DFT results

TiGe₃O₈ (P2/m, no. 10), neutral native oxygen interstitial, 48 atoms per supercell, pure elements as reference; MS-PBEl (remark: doubtful: it includes the strain energy of another functional's geometry); defect formation energy: 3.0 eV
HgZn3S3Te (Cm), neutral Hg vacancy, 32-atom cell, from the pure elements; PBEsol (remark: doubtful); defect formation energy: 0.3 eV
Nb₂Cr₃Al (R3̄m, no. 166), neutral niobium-on-aluminum antisite, 24 atoms per supercell, pure elements as reference; HSE06 (remark: doubtful: it includes the strain energy of another functional's geometry); defect formation energy: 1.7 eV
Nb₅Au₂ (I4/mmm, no. 139), neutral niobium-on-gold antisite, 35-atom supercell, Au-rich conditions; PET-OMAD-S (machine-learned potential); defect formation energy: 0.9 eV
MnPdAl₂ (P4/mmm, no. 123), neutral manganese-on-palladium antisite, 32 atoms per supercell, pure elements as reference; SevenNet-l3i5 (machine-learned potential); defect formation energy: 1.4 eV
InGa₄BAs₆ (P4̄m2, no. 115), neutral arsenic-site vacancy (next to 4 Ga), 24 atoms per supercell, pure elements as reference; r²SCAN; defect formation energy: 3.4 eV
HfPtSi (P2₁/m, no. 11), neutral native platinum interstitial, 36 atoms per supercell, pure elements as reference; MACE-MPA-0 (machine-learned potential); defect formation energy: 3.4 eV
AlSnS₂ (R3̄m, no. 166), neutral carbon in an interstitial position, 28 atoms per supercell, pure elements as reference; PBEsol; defect formation energy: 2.7 eV